Computed values

SiO2(101) (α-cristobalite, 4.9 single silanols/nm²), band of the bend of OH bonded to Si (mixed with the Si-O stretch of OH bonded to Si; motion of the slab's own bonds; the higher in wavenumber of 2 such; 4 modes per cell) at the reacting site before the step O-H* + SiPh(OMe)3 → O-SiPh(OMe)2* + MeOH, supercell cross-section 1.6 nm² | DFT-PBEsol (remark: not checked against measurements; rough, from few k-points) | infrared intensity (per cell, summed over both in-plane directions): 310 km/mol
Si(001)-(2×1) surface terminated with hydrogen except at the reaction site, band of the rock of GeH3 bonded to Si (mixed with the rock of GeH3 bonded to Ge; motion of the slab's own bonds; 2 modes per cell) at the reacting site after the step Ge2H6(g) → GeH3* + GeH3* (at neighbouring atoms of two dimers in one row (bare Si and bare Ge)), supercell cross-section 2.4 nm² | DFT-PBEsol (remark: not checked against measurements; the product may have lower forms; rough, from few k-points) | infrared intensity (per cell, summed over both in-plane directions): 3.9 km/mol
NH2/NH-terminated β-Si3N4(0001) (6.0 NH2 nm⁻², 6.0 NH nm⁻²), band of the antisymmetric Si-C stretch of CH3 bonded to Si (mixed with the rock of CH3 bonded to Si; one mode per cell) at the reacting site after the step N-H* + SiMe3Cl → N-SiMe3* + HCl, supercell cross-section 1.5 nm² | r2SCAN+rVV10 (remark: not checked against measurements; the product may have lower forms) | infrared intensity (per cell, field normal to the surface): 0.6 km/mol